First-principles data

formula & symmetry & case & method & remark & result \\
\hline
Zr at the Σ9 (221)[1-10] symmetric tilt grain boundary in fcc Cu & - & one solute atom per 0.77 nm² & DFT-PBEsol & only its sign in r2SCAN was checked against measurements & Rice-Wang change in work of separation per solute atom, solute at its most stable site on either fracture surface (negative if embrittling) 0.31 eV \\
atomic B on the Mo(110) surface & - & 1.8 B atoms/nm², most stable site & rev-vdW-DF2 & - & height h of B above the top atoms of the bare surface 1.27 Å; shortest B–Mo distance 2.09 Å; B Bader charge -0.62 e \\
amorphous In-Ga-Zn oxide (In:Ga:Zn = 2:1:1) & - & Ga atom (with a share of the trapped electrons; neighbours O at 1.84, 1.96 and 2.04 Å; nearest metal In at 2.66 Å; 1.62 Å from the defect) at an O vacancy holding one H (charge -1; as H on metal; the missing O was bonded to 3 In and 1 Zn; nearest metals Ga at 1.6 Å, In at 1.7 Å, In at 2.4 Å, Zn at 3.0 Å and In at 3.6 Å) & HSE06 on r²SCAN geometries & such values missed their lab check; a learned potential made the glass; metals trap two of the electrons, and in HSE06 such forms are almost never as stable as charge +1 & ⁷¹Ga C_Q -26.5 MHz; electric field gradient asymmetry parameter 0.78 \\
interstitial H near the interface of Si3N4 on the polar faces of Al0.25Ga0.75N & - & 5.0 Å into the amorphous Si3N4 from interface 1, the metal face, (0001), of Al0.25Ga0.75N against Si3N4, bonded to 1 N at charge +1, bonded to 1 Si at charge -1 & DFT-HSE06 & one site in one model; one charge is only metastable; its depth differs with its charge; this method missed its lab check & energy of the +1/0 transition level relative to the valence-band edge of Al0.25Ga0.75N 4.87 eV; thermodynamic transition level (+1/0), energy below the conduction band edge of Al0.25Ga0.75N -1.15 eV; ε(+1/0) − E_VBM, a-Si3N4 4.33 eV; E_C − E_t (+1/0, a-Si3N4) 0.11 eV \\
the gas-phase dissociative ionization e⁻ + GaMe2(CH2tBu) → GaMe2⁺ + CH2tBu + 2 e⁻ & - & - & ωB97M-V//ωB97X-D3(BJ) & not checked against measurements & reaction threshold energy from thermochemistry at 0 K 9.01 eV \\
bare TiN(100) surface & - & reaction [C2H6N]* + Ru(EtCp)2 → EtCp* + [C2H6N]Ru(EtCp) (Ru(EtCp)2 = bis(ethylcyclopentadienyl)ruthenium) at a full inhibitor layer of bis(dimethylamino)dimethylsilane (bound by SiMe2(NMe2)2 → SiC4H12N* + C2H6N*; 1.1 per nm²), less one molecule per cell,, 1.78 nm² cell, gas at 10 Pa & transition-state theory on r²SCAN+rVV10 & not checked against measurements; from a constrained structure, not a true saddle; with estimated vibrations & log10 of the frequency factor for reaction of the adsorbed molecule in s⁻¹ at 250 °C 13.5; log10 of the first-order rate constant for reaction of the adsorbed species, in s⁻¹, at 250 °C -12.1 \\
Si(CH3)3(OC(CH3)(CHC(CH3)(O)))* → Si(CH3)2(OC(CH3)(CHC(CH3)(O)))* + CH3* on the Ru(0001) surface & - & - & optB88-vdW//rev-vdW-DF2 & not checked against measurements & ΔE_rxn (species adsorbed separately) -0.44 eV \\
the gas-phase dissociation GeH(OMe)3 → Ge(OMe)3 + H & - & - & PBE0-D3(BJ)//ωB97X-D3(BJ) & not checked against measurements & dissociation energy at 0 K 3.32 eV \\
gaseous TiCl4(NCMe) & - & name: (acetonitrile)tetrachlorotitanium & binary-encounter-Bethe (BEB) theory on Hartree-Fock orbitals with an ωB97M-V threshold & not checked against measurements; Hartree-Fock's electronic state may differ from DFT's & total electron-impact ionization cross section Q_ion(100 eV) 20.6 Å²; total electron-impact ionization cross section Q_ion(200 eV) 16.3 Å²; total electron-impact ionization cross section Q_ion(500 eV) 9.52 Å²; total electron-impact ionization cross section Q_ion(1000 eV) 5.76 Å² \\
Si2V & P6_222 & Pt at the vanadium position & DFT-r2SCAN & not checked against measurements & E_f − E_f,min for Pt sites, V-rich limit bounded by zero native defect formation energy 1.23 eV; E_f − E_f,min for Pt sites, Si-rich limit bounded by zero native defect formation energy 0.00 eV; relative formation energy of Pt (most stable site = 0) at chemical potentials midway between the two limits 0.00 eV \\
MoOCl2(ads) → MoOCl(ads) + Cl(ads) on Si-terminated Mo5Si3(110) & - & - & harmonic transition-state theory on r²SCAN+rVV10//rev-vdW-DF2 & the same calculation in rev-vdW-DF2 missed its lab check on barriers; the barrier may be too low, as DFT didn't follow the whole path; the saddle is mainly another motion than the bond's breaking & log₁₀ of the forward rate constant k_f (s⁻¹) at 200 °C 4.1; log₁₀ of the forward rate constant k_f (s⁻¹) at 300 °C 5.8; log₁₀ of the forward rate constant k_f (s⁻¹) at 400 °C 7.0; log10 of the reverse rate constant in s⁻¹ at 300 °C, per site at unit coverages 4.5 \\
wurtzite OZn & P6_3mc & defect pair of Mg at the Zn position and Mg at the Zn position, charge 0, atom: Mg with 4 O at 1.96 Å, part of the defect & r²SCAN ΔSCF & such values missed their lab check, which had only other elements; the frozen core may make Mg's shifts 10 to 20% too large & Mg 2p binding energy minus that of magnesium substituting for zinc in charge state 0 0.01 eV; Mg 2p BE shift due to initial-state effects, relative to the Mg-on-Zn defect at q = 0 0.00 eV; core-hole screening contribution to the Mg 2p binding-energy shift with respect to substitutional Mg_Zn with charge 0 0.01 eV \\
monoclinic HfO2 & P21/c & Sc on Hf's site, charge -1, no free-carrier scattering, 1e20 defects/cm³, 300 K, relaxation-time approximation & PBEsol (partly with r²SCAN force constants) + T-matrix and Boltzmann transport & the same calculation in r2SCAN missed its lab check on dopants that give free carriers; the defect's scattering is probably a little low; the host's anharmonic force constants fit less well than usual & phonon frequency f_50 at 50% of the accumulated κ_ph 2.2 THz; phonon mean free path (MFP) at which cumulative κ reaches 50% of the total 43 nm \\
non-crystalline In–Ga–Zn oxide with [In]:[Ga]:[Zn] = 2:1:2 & - & O atom (bonded to 2 In and 2 Zn; 3.03 Å from the defect) at an O vacancy holding one H (charge -1; as H on metal; the missing O was bonded to 1 In, 1 Ga and 2 Zn; nearest metals Ga at 1.5 Å, In at 1.9 Å, Zn at 2.2 Å, In at 3.0 Å and In at 3.6 Å) & HSE06 on r²SCAN geometries & such values missed their lab check; a learned potential made the glass; metals trap two of the electrons, and in HSE06 such forms are almost never as stable as charge +1 & ¹⁷O C_Q -2.60 MHz \\
the gas-phase dissociative ionization e⁻ + Ge(NH2)4 → Ge(NH2)3 + NH2⁺ + 2 e⁻ & - & - & B2GP-PLYP-D3(BJ)//ωB97X-D3(BJ) & not checked against measurements & reaction threshold energy from thermochemistry at 0 K 14.84 eV \\
Al0.75Sc0.25N with 8.33% cation-site In doping in the layered-hexagonal (h-BN-type) phase, layers held planar & - & stress-free, one quasi-random Al32Sc12In4N48 cell & HSE06 on r²SCAN+rVV10 geometries & not checked against measurements & valence-band maximum relative to that of the wurtzite phase, aligned at the anions 1.15 eV; CBO with respect to the wurtzite phase (anion-aligned, positive if higher than in wurtzite) -0.06 eV \\
Fe–Xe pair (neutral atoms, isolated) & - & lowest electronic state found, the interaction energy over the bare nuclei's repulsion & scalar-relativistic r²SCAN & not checked against measurements & ratio of the interatomic potential to the unscreened nuclear Coulomb repulsion at 2.2 Å 0.000144; ratio of the interatomic potential to the unscreened nuclear Coulomb repulsion at 2.4 Å 7.01e-05; ratio of the interatomic potential to the unscreened nuclear Coulomb repulsion at 2.6 Å 3.49e-05; ratio of the interatomic potential to the unscreened nuclear Coulomb repulsion at 2.8 Å 1.73e-05; ratio of the interatomic potential to the unscreened nuclear Coulomb repulsion at 3 Å 7.81e-06; ratio of the interatomic potential to the unscreened nuclear Coulomb repulsion at 3.25 Å 1.65e-06 \\
initially bare Si0.5Ge0.5(100), with buckled dimers (p(2×2)), after adsorbing 3.3 HCl per nm² & - & 1.23 nm² cell & rev-vdW-DF2//r²SCAN+rVV10 & one random arrangement of the alloy; r2SCAN+rVV10 missed its lab check on level shifts & surface-modification-induced change in vacuum level relative to the electrostatic potential at the slab center 0.43 eV \\
MoN & Pnma & vacancy-mediated migration of Co, on Mo's site, paired with a vacancy of Mo, axes b < c < a & RPBE on r²SCAN geometries & the same calculation in r2SCAN missed its lab check; the perfect host can distort, which makes this less sure & E_a for diffusion at constant c_v 2.11 eV \\
gas-phase ligand exchange Pt(MeCp)(CH3)3 + Al(CH3)2Cl → Pt(MeCp)(CH3)2Cl + Al(CH3)3 & - & - & PW6B95-D3(BJ)//ωB97X-D3(BJ) & not checked against measurements & enthalpy of the singlet transition state for step 2 of 2 relative to the separated reactants at 298 K 69.7 kJ mol⁻¹ \\
product complex for the gas-phase ligand-exchange reaction In(CH3)3 + SiH2I2 → In(CH3)2I + SiH2ICH3 & - & singlet & ωB97X-D3(BJ) & - & S − S(separated reactants) at 298 K and 1 bar -171.1 J/(mol K); length of the extra indium-iodine bond connecting the two reaction partners 3.02 Å; Mayer bond order for the additional inter-reactant In-I bond 0.32; Hirshfeld partial charge summed over the first reactant's atoms 0.05 e \\
(2×1) Si(100) with F on every dimer atom, one each & - & etch step (*Ge)2SiF2 → the surface without it + SiF2(g) (SiF2 leaving; once the site has reacted with 1 F2; Ge in place of three of the site's Si neighbours), 1.18 nm² cell & r²SCAN+rVV10 & this method missed its lab check on barriers; a lower path may exist; no saddle was found & activation energy barrier 2.98 eV; effective barrier including desorption, defined as the largest rise from any state to a later state 2.98 eV \\
a-In-Zn-O (cation ratio In:Zn = 1:3) & - & Zn atom (bonded to 4 O; 3.08 Å from the defect) at an O vacancy (charge 0; the missing O was bonded to 1 In and 3 Zn; nearest metals Zn at 1.4 Å, Zn at 1.8 Å, In at 2.0 Å, Zn at 2.5 Å and Zn at 3.1 Å) & LAK on r²SCAN geometries & such values missed their lab check; a learned potential made the glass; the structure isn't a minimum in HSE06 & ⁶⁷Zn quadrupolar coupling constant C_Q 14.4 MHz \\
NO adsorption on Ru/Si-terminated CsCl-type RuSi(110) & - & - & rev-vdW-DF2 & - & shortest N–Ru bond length between adsorbate and surface 1.77 Å; intra-adsorbate N–O bond length 1.16 Å \\